DFT results

compound, space group, system, theory, remark, result
SnGeSi, "P3m1, #156", [112̄0] axis strained uniaxially by -3%, PET-OMAD-S (machine-learned potential), -, strain energy per atom 6.277 meV atom⁻¹; uniaxial tensile stress (negative in compression) -2.635 GPa
Mg₃SeTe₂, "Imm2, #44", "ε = +3% along [100], all other strain components zero", PET-MAD-S 1.6 (machine-learned potential), -, strain energy per atom 5.107 meV atom⁻¹; uniaxial tensile stress (negative in compression) 1.730 GPa
bismuth monotelluride (BiTe), "P3̄m1, #164", +0.8% biaxial strain parallel to (0001), PET-MAD-S 1.6+D3(BJ) (machine-learned potential), -, strain energy per atom 0.690 meV atom⁻¹; mean in-plane normal stress in the tension-positive convention 0.376 GPa
ordered ZnS₀.₇₅Te₀.₂₅, "Cm, #8", -2% biaxial strain parallel to (001), DFT-PBE, -, strain energy per atom 5.971 meV atom⁻¹; mean in-plane normal stress in the tension-positive convention -2.216 GPa
CoRu₃Si₄, "Pm, #6", [100] axis strained uniaxially by -1.5%, CHGNet 0.3.0 (machine-learned potential), -, strain energy per atom 0.782 meV atom⁻¹; uniaxial tensile stress (negative in compression) -1.197 GPa
SnSi₂Ge₃, "Imm2, #44", [010] axis strained uniaxially by -1%, GFN1-xTB (tight binding), -, strain energy per atom 0.741 meV atom⁻¹; uniaxial tensile stress (negative in compression) -0.970 GPa
ordered Si₂.₂₅Ge₀.₇₅N₄, "P1, #1", -1% biaxial strain parallel to (100), DFT-r2SCAN, -, strain energy per atom 3.241 meV atom⁻¹; mean in-plane normal stress in the tension-positive convention -4.798 GPa
Zn₃InAlO₆, "R3m, #160", [112̄0] axis strained uniaxially by -0.75%, SevenNet-0 (machine-learned potential), -, strain energy per atom 0.272 meV atom⁻¹; uniaxial tensile stress (negative in compression) -0.973 GPa
Ni3Pb2S2, R-3m, "+3% biaxial strain in the (0001) plane, other dimensions held", DFT-PBEsol, -, strain energy per atom 13.49 meV atom⁻¹; mean in-plane normal stress in the tension-positive convention 3.998 GPa
BiSb₃Se₂Te₄, "R3m, #160", "biaxially strained by +3% in the (0001) plane, cell otherwise fixed", PET-MAD-S 1.6+D3(BJ) (machine-learned potential), -, strain energy per atom 14.83 meV atom⁻¹; mean in-plane normal stress in the tension-positive convention 2.371 GPa
CdHgZnS₃, "P3m1, #156", -3.6% biaxial strain parallel to (0001), DFT (LDA), -, strain energy per atom 20.00 meV atom⁻¹; mean in-plane normal stress in the tension-positive convention -4.013 GPa
anatase titanium dioxide, "I4₁/amd, #141", [110] axis strained uniaxially by -0.5%, GFN1-xTB (tight binding), -, strain energy per atom 0.154 meV atom⁻¹; uniaxial tensile stress (negative in compression) -0.963 GPa
SmSbTe, "P4/nmm, #129", strained +1.5% in shear between [110] and [001], PET-OMat-S (machine-learned potential), -, strain energy per atom 0.589 meV atom⁻¹; shearing stress 0.434 GPa
LaPt₂Si, "R3̄m, #166", [112̄0] axis strained uniaxially by -1%, PET-MAD-S 1.6 (machine-learned potential), -, strain energy per atom 0.978 meV atom⁻¹; uniaxial tensile stress (negative in compression) -1.593 GPa
GeSi3, P2/m, +2.4% biaxial strain in the (001) plane, DFT-r2SCAN, -, strain energy per atom 15.24 meV atom⁻¹; mean in-plane normal stress in the tension-positive convention 4.797 GPa
LiCuZr₄Sb₆, "I4̄2m, #121", "ε = -3% along [110], all other strain components zero", DFT-PBEsol, doubtful, strain energy per atom 8.259 meV atom⁻¹